Task: estimate the r²SCAN-D4//ωB97X-D3(BJ) result for the gas-phase dissociation (CH2SiH2)2 → C2H7Si2 (SMILES [CH]1[SiH2]C[SiH2]1) + H (parent molecule: 1,3-disilacyclobutane) (remark: not checked against measurements).
Answer: bond dissociation energy at 0 K 3.99 eV

Q: What does a collision-limit estimate on ωB97M-V//PBE0-D3(BJ) give for the gas-phase reaction Mo(NMe2)6 → Mo(NMe2)5 + NMe2 (remark: not checked against measurements)?
A: The log10 of an upper bound on the high-pressure rate constant in s⁻¹ (200 °C) is 6.6, the log10 of an upper bound on the high-pressure rate constant in s⁻¹ (300 °C) is 9.3 and the log10 of an upper bound on the high-pressure rate constant in s⁻¹ (400 °C) is 11.1.

Task: estimate the LAK on r²SCAN geometries result for a Zn atom (bonded to 4 O; to 5 O without the defect; 3.92 Å from the defect) at interstitial H (charge +1; as a hydroxyl; nearest metals Zn at 2.5 Å, Zn at 2.5 Å, In at 2.6 Å, Zn at 2.7 Å and In at 2.7 Å) in amorphous oxide with a metal composition of In:Ga:Zn = 1:1:4 (remark: such values missed their lab check; a learned potential made the glass; includes a lasting rearrangement of the glass).
Answer: quadrupole coupling C_Q of ⁶⁷Zn 26.1 MHz

Q: What does ωB97M-V//ωB97X-D3(BJ) give for gaseous PHMe2 (name: dimethylphosphine) (remark: not checked against measurements)?
A: The adiabatic ionization energy is 8.29 eV.

Task: estimate the HSE06 on r²SCAN geometries result for an In atom (bonded to 6 O; 2.73 Å from the defect) at interstitial H (charge +1; as a hydroxyl; nearest metals In at 2.6 Å, Zn at 2.6 Å, In at 2.7 Å, In at 2.9 Å and In at 3.0 Å) in In-Zn-O in the amorphous phase (In:Zn at. ratio 1:1) (remark: such values missed their lab check, which had only other elements; a learned potential made the glass; includes a lasting rearrangement of the glass).
Answer: quadrupole coupling C_Q of ¹¹⁵In -271 MHz

Task: estimate the DFT (r2SCAN) result for O on N's site next to Si on N's site in β-Si3N4 (space group P63/m) (charge -2, on the N site with 3 Si at 1.73 to 1.74 Å).
Answer: Bader charge of N (one atom 2.8 Å from the defect's centre) -2.29 e, Bader charge of Si (one atom 3.2 Å from the defect's centre) 1.80 e, Bader charge of Si (one atom 3.3 Å from the defect's centre) 3.08 e, Bader charge of Si (one atom 3.5 Å from the defect's centre) 3.08 e, Bader charge of N (mean over 2 atoms 3.6 Å from the defect's centre) -2.29 e and Bader charge of N (mean over 2 atoms 4.0 Å from the defect's centre) -2.30 e

Task: estimate the hybrid DFT (HSE06) result for missing O atom near the interface of amorphous HfO₂ with amorphous InGaZn₄O₇ (1.0 Å into the amorphous HfO2 from interface 1) (remark: one site in one model; one charge is only metastable; this method missed its lab check).
Answer: transition level above valence band of amorphous InGaZn4O7 (+1/0) 2.64 eV

Task: estimate the rev-vdW-DF2 result for an adlayer of SiF on the Si-terminated (111) surface of C54 TiSi₂ (1.36 nm² cell) (remark: not checked against measurements; the surface itself rearranges; at best metastable in rev-vdW-DF2; lies above a mixture of thinner and denser layers in rev-vdW-DF2; may be far too high, as forms that rebuild the surface were set aside).
Answer: mean formation energy per adsorbate (4.4 per nm², against HF(g), SiH4(g) and H2(g)) -1.42 eV

Q: What does r²SCAN on r²SCAN+rVV10 geometries give for a surface Rh atom (bonded to 9 Rh, and to C of the adsorbate; 0.1 Å above the adsorbate-free surface's top heavy atom) beside intact adsorbed CF3COOH on adsorbate-free Rh(111) (coverage 1.01 per nm²)?
A: The Bader charge of Rh (ground state) is 0.04 e and the Bader charge of Rh (with the core hole, counting its charge) is -0.09 e.

Q: What does r²SCAN+rVV10//rev-vdW-DF2 give for the reaction TiH(N(CH3)2)2Cl* → Ti(N(CH3)2)2Cl* + H* on Al-terminated Al3Ti(110) (remark: the same calculation in rev-vdW-DF2 missed its lab check; may include the slab's own magnetism)?
A: The activation barrier from the adsorbed reactant is 0.76 eV.

Task: estimate the DFT (PBEsol) result for polar orthorhombic (Pca21) HfO₂ with La on 3.12% of the cation sites and Nb on 3.12% of the cation sites (stress-free, one quasi-random Hf30LaNbO64 cell, uniform polarization reversal with oxygen crossing the cation planes, through Pbcm) (remark: not checked against measurements).
Answer: switching barrier 158.9 meV per formula unit, energy of the reversed state relative to the start, with the dopants left in place 0.6 meV per formula unit and spontaneous polarization (half the charge switched along c) 67.9 μC/cm²

Q: What does r²SCAN+rVV10 give for Pca2₁ HfO₂ ((011) film at +1% biaxial strain, lowest unconstrained path found for polarization reversal in 32 formula units) (remark: not checked against measurements; the saddle is unconfirmed)?
A: The switching barrier is 29.3 meV per formula unit.

Task: estimate the DFT (r2SCAN) result for Ru diffusing by the vacancy mechanism in orthorhombic MoN (space group Pnma) (on Mo's site, paired with a vacancy of Mo, axes b < c < a) (remark: not checked against measurements; the perfect host can distort, which makes this less sure; a lower path may be missing; activation energies built on it missed their lab check).
Answer: migration barrier (along [010]) 2.61 eV, upper bound on the migration barrier (within the (100) plane) 2.77 eV, upper bound on the migration barrier (in all three dimensions) 2.85 eV and top of the highest hop in which the guest moves (above the lowest guest-vacancy pair) 2.56 eV

Q: What does r²SCAN+rVV10 give for the reaction MoCl5 → MoCl5* (between the inhibitors) at a full inhibitor layer of butanal (bound by butanal → C4H7O* + ½ H2; 5.9 per nm²) on clean molybdenum (110) surface (1.54 nm² cell) (remark: not checked against measurements; the inhibitors move aside, over an unknown barrier)?
A: The reaction energy (from the separated reactants to the adsorbed products) is -2.20 eV.

Q: What does scalar-relativistic MP2 give for the Ti–Zn pair (neutral atoms, isolated) (lowest electronic state found, relative to the separate atoms) (remark: not checked against measurements)?
A: The interaction energy (0.5 Å apart) is 1151.6 eV, the interaction energy (0.6 Å apart) is 605.2 eV, the interaction energy (0.7 Å apart) is 345.8 eV, the interaction energy (0.8 Å apart) is 211.3 eV, the interaction energy (0.9 Å apart) is 133.9 eV and the interaction energy (1 Å apart) is 85.76 eV.

Task: estimate the r²SCAN + a Boltzmann size-effect model result for cubic Al₂Y (space group Fd3̄m) ((110) top surface, current in that plane and perpendicular to [1-10], single crystal with fully diffuse surfaces) (remark: not checked against measurements; its bulk resistivity comes from a calculation that missed its lab check).
Answer: square-wire resistivity at 295 K (5 nm wide) 65.2 μΩ cm, square-wire resistivity at 295 K (10 nm wide) 47.1 μΩ cm and square-wire resistivity at 295 K (20 nm wide) 37.5 μΩ cm